compound  symmetry  functional  formation energy [eV/atom]
C8H24N6NiO4  P-1  r2SCAN+rVV10  -0.28